First-principles data

La3AlTiS7 [P63]
functional: r²SCAN
electron density-of-states effective mass: 4.5 m₀
effective density of states for electrons at T = 300 K: 2.4e+20 cm^-3
energy difference from the first conduction band to the next with the same spin: 0.47 eV
spin splitting between the conduction band edges: 0.26 eV
effective mass of a hole (m*_h): 1.9 m₀
valence-band density-of-states effective mass: 4.7 m₀

C₁₂H₈N₂O₇S [Cc, No. 9]
functional: r2SCAN+rVV10
electron density-of-states effective mass: 8.7 m₀
effective density of states for electrons at T = 300 K: 6.5e+20 cm^-3
energy separation between the two lowest conduction bands: 0.00 eV
effective mass of a hole (m*_h): 3.1 m₀
valence-band density-of-states effective mass: 5.7 m₀
effective density of states for holes at T = 300 K: 3.4e+20 cm^-3

ZrF4 [P21/c]
functional: r²SCAN
electron density-of-states effective mass: 3.0 m₀
effective density of states for electrons at T = 300 K: 1.3e+20 cm^-3
energy separation between the two lowest conduction bands: 0.03 eV
effective mass of a hole (m*_h): 12 m₀
valence-band density-of-states effective mass: 26 m₀
effective density of states for holes at T = 300 K: 3.4e+21 cm^-3

KTeO₂F [P2₁/c, No. 14]
functional: r²SCAN
electron density-of-states effective mass: 7.0 m₀
effective density of states for electrons at T = 300 K: 4.6e+20 cm^-3
energy separation between the two lowest conduction bands: 0.00 eV
effective mass of a hole (m*_h): 20 m₀
valence-band density-of-states effective mass: 13 m₀
effective density of states for holes at T = 300 K: 1.2e+21 cm^-3

Li₂ThAs₂ [P3̄m1, No. 164]
functional: r²SCAN
electron density-of-states effective mass: 2.1 m₀
effective density of states for electrons at T = 300 K: 7.8e+19 cm^-3
energy separation between the two lowest conduction bands: 0.93 eV
effective mass of a hole (m*_h): 0.72 m₀
valence-band density-of-states effective mass: 1.8 m₀
effective density of states for holes at T = 300 K: 6.2e+19 cm^-3

CsYIn₂Cl₆ [R3, No. 146]
functional: r2SCAN+rVV10
electron density-of-states effective mass: 3.2 m₀
effective density of states for electrons at T = 300 K: 1.4e+20 cm^-3
energy separation between the two lowest conduction bands: 0.22 eV
effective mass of a hole (m*_h): 4.9 m₀
valence-band density-of-states effective mass: 7.0 m₀
effective density of states for holes at T = 300 K: 4.6e+20 cm^-3

BaGd₂Se₄ [Pnma, No. 62]
functional: r2SCAN+rVV10
electron density-of-states effective mass: 0.38 m₀
effective density of states for electrons at T = 300 K: 6e+18 cm^-3
energy difference from the first conduction band to the next with the same spin: 0.22 eV
spin splitting between the conduction band edges: 0.09 eV
effective mass of a hole (m*_h): 0.87 m₀
valence-band density-of-states effective mass: 0.96 m₀

K₂PbZn₂S₄ [C2/m, No. 12]
functional: r2SCAN+rVV10
electron density-of-states effective mass: 0.85 m₀
effective density of states for electrons at T = 300 K: 2e+19 cm^-3
energy separation between the two lowest conduction bands: 0.58 eV
effective mass of a hole (m*_h): 1.1 m₀
valence-band density-of-states effective mass: 2.6 m₀
effective density of states for holes at T = 300 K: 1.1e+20 cm^-3

La3Ga5HfO14 [P321]
functional: r²SCAN
electron density-of-states effective mass: 0.44 m₀
effective density of states for electrons at T = 300 K: 7.3e+18 cm^-3
energy separation between the two lowest conduction bands: 0.87 eV
effective mass of a hole (m*_h): 4.1 m₀
valence-band density-of-states effective mass: 8.9 m₀
effective density of states for holes at T = 300 K: 6.7e+20 cm^-3

Rb₃Ag₃MgCl₈ [R3̄m, No. 166]
functional: r2SCAN+rVV10
electron density-of-states effective mass: 0.40 m₀
effective density of states for electrons at T = 300 K: 6.3e+18 cm^-3
energy separation between the two lowest conduction bands: 1.62 eV
effective mass of a hole (m*_h): 5.1 m₀
valence-band density-of-states effective mass: 13 m₀
effective density of states for holes at T = 300 K: 1.1e+21 cm^-3

Cd₂Ge₃O₈ [C2/m, No. 12]
functional: r²SCAN
electron density-of-states effective mass: 0.27 m₀
effective density of states for electrons at T = 300 K: 3.4e+18 cm^-3
energy separation between the two lowest conduction bands: 3.83 eV
effective mass of a hole (m*_h): 2.2 m₀
valence-band density-of-states effective mass: 3.7 m₀
effective density of states for holes at T = 300 K: 1.8e+20 cm^-3

C₁₆H₁₄N₄O₃S [P1̄, No. 2]
functional: r2SCAN+rVV10
electron density-of-states effective mass: 6.1 m₀
effective density of states for electrons at T = 300 K: 3.8e+20 cm^-3
energy separation between the two lowest conduction bands: 0.20 eV
effective mass of a hole (m*_h): 18 m₀
valence-band density-of-states effective mass: 8.9 m₀
effective density of states for holes at T = 300 K: 6.6e+20 cm^-3